[PBE0-D3(BJ) on r²SCAN+rVV10 geometries] amorphous GeS2, reaction Ge-S + NH3 → Ge-NH2 + H-S of one molecule with one Ge-S bond, at one 2.22 Å bond picked as typical, with the attacked Ge bonded to 4 S, and the leaving S to 2 Ge at an angle of 100° to the bond (remark: a learned potential made the glass): theoretical band gap Eg at Γ of the pristine host (no molecule present) = 2.79 eV, theoretical zone-centre energy gap of the cell before the neighbouring molecule reacts = 2.71 eV, theoretical zone-centre energy gap of the cell at the product geometry = 2.72 eV
[PBE0-D3(BJ) on r²SCAN+rVV10 geometries] amorphous CaMgSi2O6 network, reaction Si-O + HF → Si-F + H-O of one molecule with one Si-O bond, one scissile bond (1.6 Å, chosen for a low TS), attacked Si center bound to 4 O, leaving-group O to 1 Si and 2 Ca at 94° and 134° to the scissile bond (remark: a learned potential made the glass): theoretical band gap Eg at Γ of the pristine host (no molecule present) = 6.39 eV, theoretical zone-centre energy gap of the cell before the neighbouring molecule reacts = 6.57 eV
[PBE0-D3(BJ) on r²SCAN+rVV10 geometries] amorphous Hf2Si2O5N2 network, reaction Si-O + NH3 → Si-NH2 + H-O of one molecule with one Si-O bond, one typical bond, r = 1.65 Å, attacked Si with CN_O = 2 and CN_N = 2, leaving O with CN_Si = 1 and CN_Hf = 2, leaving-atom angles to the bond 85°/133° (remark: a learned potential made the glass): theoretical band gap Eg at Γ of the pristine host (no molecule present) = 5.32 eV, theoretical zone-centre energy gap of the cell before the neighbouring molecule reacts = 5.30 eV, theoretical zone-centre energy gap of the cell at the product geometry = 5.46 eV